First-principles data

gas-phase dissociative electron attachment e⁻ + AlH(NHMe) → AlH + NHMe⁻ by CCSD(T)//ωB97X-D3(BJ) (remark: not checked against measurements) => thermodynamic threshold (T = 0 K) 2.32 eV
the gas-phase dissociative electron attachment e⁻ + Si(SiH3)Cl3 → Si(SiH3)Cl2⁻ + Cl by r2SCAN-D4//ωB97X-D3(BJ) (remark: not checked against measurements) => thermodynamic threshold (T = 0 K) 2.21 eV
gas-phase negative ion formation via e⁻ + GeH₂(CO) → GeH(CO) + H⁻ by ωB97M-V//ωB97X-D3(BJ) (remark: not checked against measurements) => thermodynamic threshold (T = 0 K) 1.97 eV
the gas-phase dissociative electron attachment e⁻ + SiMe2(NH2)2 → SiMe2(NH2) + NH2⁻ by r2SCAN-D4//ωB97X-D3(BJ) (remark: not checked against measurements) => thermodynamic threshold (T = 0 K) 3.84 eV